amorphous 10:1:1 indium-gallium-zinc oxide, O atom (bonded to 2 In and 1 Zn; 3.17 Å from the defect) at interstitial H (charge -1; as H on metal; nearest metals In at 1.8 Å, In at 2.1 Å, Ga at 2.9 Å, In at 3.6 Å and In at 3.7 Å) | r2SCAN (remark: such values missed their lab check; a learned potential made the glass; usually not the lowest form at this charge) | ¹⁷O NMR quadrupolar coupling parameter C_Q: 4.39 MHz | asymmetry ηQ of the quadrupole coupling tensor: 0.88
amorphous 1:1:2 indium-gallium-zinc oxide, O atom (bonded to 2 Ga and 1 Zn; 3.70 Å from the defect) at an O vacancy holding one H (charge -1; as H on metal; the missing O was bonded to 1 In, 1 Ga and 2 Zn; nearest metals In at 1.7 Å, In at 2.1 Å, Zn at 2.2 Å, Ga at 2.7 Å and Zn at 3.2 Å) | LAK on r²SCAN geometries (remark: such values missed their lab check; a learned potential made the glass; metals trap two of the electrons, and in HSE06 such forms are almost never as stable as charge +1; includes a lasting rearrangement of the glass) | ¹⁷O NMR quadrupolar coupling parameter C_Q: 3.87 MHz
amorphous 3:1:1 indium-gallium-zinc oxide, O atom (bonded to 3 In; 3.81 Å from the defect) at an O vacancy (charge +2; the missing O was bonded to 4 In; nearest metals In at 2.3 Å, In at 2.4 Å, In at 2.5 Å, In at 2.6 Å and In at 3.6 Å) | r2SCAN (remark: such values missed their lab check; a learned potential made the glass) | ¹⁷O NMR quadrupolar coupling parameter C_Q: -4.43 MHz | asymmetry ηQ of the quadrupole coupling tensor: 0.66
amorphous 2:2:1 indium-gallium-zinc oxide, O atom (bonded to 1 Ga and 2 Zn at 1.85 to 2.01 Å), pristine, quenched model 2 | LAK on r²SCAN geometries (remark: such values missed their lab check; a learned potential made the glass; the sign means little, as η is near 1) | ¹⁷O NMR quadrupolar coupling parameter C_Q: -4.31 MHz
amorphous 1:3:2 indium-gallium-zinc oxide, O atom (bonded to 1 In, 1 Ga and 1 Zn; 2.99 Å from the defect) at interstitial H (charge -1; as a hydroxyl; nearest metals Zn at 2.6 Å, Ga at 2.6 Å, Ga at 2.7 Å, In at 3.3 Å and In at 3.3 Å) | r2SCAN (remark: such values missed their lab check; a learned potential made the glass; metals trap two of the electrons, and in HSE06 such forms are almost never as stable as charge +1) | ¹⁷O NMR quadrupolar coupling parameter C_Q: 4.26 MHz | asymmetry ηQ of the quadrupole coupling tensor: 0.35
amorphous 4:2:3 indium-gallium-zinc oxide, O atom (bonded to 3 In and 1 Zn at 2.08 to 2.37 Å), pristine, quenched model 2 | LAK on r²SCAN geometries (remark: such values missed their lab check; a learned potential made the glass) | ¹⁷O NMR quadrupolar coupling parameter C_Q: 3.23 MHz
amorphous In-Zn oxide (In:Zn = 2:1), O atom (bonded to 2 In and 1 Zn; 3.57 Å from the defect) at an O vacancy holding one H (charge +1; as H on metal; the missing O was bonded to 4 In; nearest metals In at 2.1 Å, In at 2.2 Å, In at 2.6 Å, In at 3.0 Å and In at 3.5 Å) | HSE06 on r²SCAN geometries (remark: such values missed their lab check; a learned potential made the glass) | ¹⁷O NMR quadrupolar coupling parameter C_Q: 5.48 MHz
amorphous In-Zn-O with In:Zn = 1:3, O atom (bonded to 4 Zn; 3.67 Å from the defect) at interstitial H (charge -1; as a hydroxyl; nearest metals Zn at 2.4 Å, In at 2.5 Å, Zn at 2.6 Å, In at 2.6 Å and Zn at 2.8 Å) | HSE06 on r²SCAN geometries (remark: such values missed their lab check; a learned potential made the glass; metals trap two of the electrons, and in HSE06 such forms are almost never as stable as charge +1; includes a lasting rearrangement of the glass) | ¹⁷O NMR quadrupolar coupling parameter C_Q: -2.74 MHz